DFT results

2H-WS2, Ta-vacancy pair (Ta_W–V_S); HSE06; E_bind for p-type limit, EF = Ev (positive if bound) 0.07 eV; E_bind for EF = Ev + Eg/2 (positive if bound) 0.07 eV; E_bind for n-type limit, EF = Ec (positive if bound) -0.34 eV; E_bind for neutral defects (positive if bound) 0.07 eV
SrV4O9 [P4/n], (100) surface, ending in O over VO, from the bulk band edges; r2SCAN+U; E_vac − E_CBM 4.64 eV
CaO, V_O migration, q=+2; RPA+ on r2SCAN's orbitals (remark: not checked against measurements); Em (shortest jump, 3.39 Å) 2.01 eV
Mg2ZnN2 [I4/mmm, tetragonal], Al substitutional on Zn, in equilibrium with the phases into which the crystal would decompose; r2SCAN with HSE06 band edges; formation energy with the Fermi level at midgap 2.22 eV
Mg3TeSe2 [Cc]; r2SCAN+rVV10 with HSE06 band edges; p-type limit of EF − EV 0.41 eV; n-type doping limit below the CBM -0.51 eV
(1 1 2) Ag2CuAsO4 surface [P1, triclinic], terminated by half a plane of O, with Ag2As beneath; r2SCAN; WF 5.23 eV
monoclinic BaBiO3 [C2/m, monoclinic], neutral Bi vacancy, site 2a at 0 0 0, Bi-rich; r2SCAN; formation energy without structural relaxation 5.86 eV
La3ONS2 [C2/m, monoclinic], Mg substitutional on La, site 4i at 0.2 0 0.67, in the growth that favours it most; r2SCAN with HSE06 band edges; charge-state 0 formation energy (EF at the VB maximum) 2.80 eV; charge-state -1 formation energy (EF at the VB maximum) 3.61 eV